Computed values

r²SCAN predicts that BaSrPbRuO6 (space group F-43m) (remark: not the ground state) has a density ρ of 7.146 g/cm^3, a ⟨d_NN⟩ of 2.185 angstrom, an a of 8.363 angstrom and an average nearest-neighbor distance at the 6-coordinate Pb site of 2.223 angstrom.

HSE predicts that CdAl4SbAs3Se (space group #6) has an a of 7.151 angstrom, a length of lattice vector b of 4.127 angstrom, a lattice parameter c of 17.18 angstrom, a density ρ of 4.270 g/cm^3, a ⟨d_NN⟩ of 2.484 angstrom and a β (conventional cell) of 97.95 °.